DFT results

| Formula | Space group | Case | Theory | Remark | Result |
|---|---|---|---|---|---|
| the reaction Mo(CO)* → Mo* + CO* on Mo(321) | - | - | rev-vdW-DF2 | this method missed its lab check | activation barrier from the adsorbed reactant 0.49 eV |
| surface reaction Al(CH3CH(CH2)CH3)3(ads) + IrCl(CO)3(ads) → Al(CH3CH(CH2)CH3)3Cl(ads) + Ir(CO)3(ads) on Al/Ir-terminated IrAl(110) | - | - | harmonic transition-state theory on optB88-vdW//rev-vdW-DF2 | the same calculation in rev-vdW-DF2 missed its lab check on barriers; only an estimate, as no saddle converged | log10 of the forward rate constant in s⁻¹ (200 °C, per site at unit coverages) 10.6; log10 of the forward rate constant in s⁻¹ (300 °C, per site at unit coverages) 10.9; log10 of the forward rate constant in s⁻¹ (400 °C, per site at unit coverages) 11.1 |
| a free-standing (100) film of 6 cation layers cut from monoclinic (P21/c) ZrO2 | - | with 2 HCl taken up on each face per 28 Å² cell | LDA on r²SCAN+rVV10 geometries | not checked against measurements; sensitive to the arrangement of H | magnitude of the difference between its faces' vacuum levels 0.00 eV |
| the reaction CH3CH2CH2CH2* → CH3CH2CHCH2* + H* on Ru(10-15) | - | - | rev-vdW-DF2 | - | C-H distance in the transition state (breaking bond) 1.46 Å; magnitude of the transition state's imaginary frequency (rigid slab) 686 cm-1; net Bader charge on the adsorbate in the transition state -0.23 e; zero-point correction to the forward barrier -0.10 eV |
| α-quartz silicon(IV) oxide | - | Al_Si–F_O, charge +1, spin 1/2, about C1 symmetry, nucleus: O with 1 Si at 1.65 Å and 1 Al at 1.72 Å, with the most spin | HSE06 | HSE06, which gave the structure, may spread the hole too far | isotropic ¹⁷O hyperfine coupling a -31.5 MHz; axial ¹⁷O hyperfine coupling b (A∥ = a + 2b) -76.8 MHz; net spin on the atom (in its Voronoi cell) 0.479 electrons; net s spin on the atom (in its PAW sphere) 0.008 electrons; net p spin on the atom (in its PAW sphere) 0.403 electrons |
| gaseous MoOCl(NEt2) | - | name: chloro(diethylamido)oxomolybdenum | ωB97M-V//ωB97X-D3(BJ) | not checked against measurements | anion vertical detachment energy 1.49 eV |
| bare Cu(111) surface | - | isopropoxodimethylaluminium adsorbed on a full inhibitor layer of acetic acid (bound by AcOH → C2H3O2* + ½ H2; 6.7 per nm²), less one molecule per cell,, 1.48 nm² cell | optB88-vdW//r²SCAN+rVV10 | not checked against measurements | molecular adsorption energy (negative if bound) -1.22 eV |
| YNiGe3 | Cmmm | r2SCAN structure, axes a < c < b | LAK | - | ballistic conductance per area (across the (001) plane) 0.411 ×10¹⁵ S/m²; ballistic conductance per area (across the (100) plane) 0.438 ×10¹⁵ S/m²; ballistic conductance per area (across the (010) plane) 0.192 ×10¹⁵ S/m²; ballistic conductance per area (across the (110) plane) 0.431 ×10¹⁵ S/m²; ballistic conductance per area (across the (101) plane) 0.394 ×10¹⁵ S/m²; ballistic conductance per area (across the (011) plane) 0.405 ×10¹⁵ S/m² |
| reaction Co(acac)2(g) + Si2H6(g) → CoSi2(s) + CH3CHCHC(CH3)O(g) + CH3CCH(g) + HCHO(g) + CO(g) + 2 H2(g) + H2O(g) | - | acac: acetylacetonate | r²SCAN+rVV10//rev-vdW-DF2 | this method missed its lab check, putting depositions too far uphill | electronic reaction energy 2.95 eV; reaction free energy with each gas at 1 bar (200 °C) -0.81 eV; reaction free energy with each gas at 1 bar (300 °C) -1.54 eV; reaction free energy with each gas at 1 bar (400 °C) -2.26 eV |
| Ne–La pair (neutral atoms, isolated) | - | lowest electronic state found, relative to the separate atoms | scalar-relativistic CCSD(T) | not checked against measurements; less sure, as one determinant describes the pair poorly | interaction energy (1.3 Å apart) 27.87 eV |
| second intermediate in the aqueous cleavage of the Sc-O bond of Sc(OH)2(H2O)-OSc(OH)2(H2O) (a cluster model of Sc2O3) by H2O2 (keeping its O-O bond) | - | 3 further explicit waters, etchant at 1 mol/L, a path on which the metal first binds the new group; at this point: with the bond whole and a new group other than water on the metal | B3LYP-D4/C-PCM | - | Sc-O distance (bond to the leaving group) 2.164 Å |
| amorphous InGaZnO4 (a-InGaZnO4) | - | Zn atom (neighbours O at 2.01, 2.03, 2.06 and 2.09 Å; H at 1.90 Å; nearest metal Zn at 2.86 Å; 1.9 Å from the defect) at an O vacancy holding one H (charge +1; as H on metal; the missing O was bonded to 1 In, 2 Ga and 1 Zn; nearest metals Zn at 2.0 Å, Ga at 2.2 Å, In at 2.3 Å, Zn at 3.3 Å and Ga at 3.4 Å) | HSE06 ΔSCF on r²SCAN geometries | not checked against measurements; a learned potential made the glass; includes a lasting rearrangement of the glass; without the cell's charged background, about 0.2 eV higher per unit of positive charge | core-level Zn 2p binding-energy shift (relative to its element's mean in the defect-free film) -0.24 eV |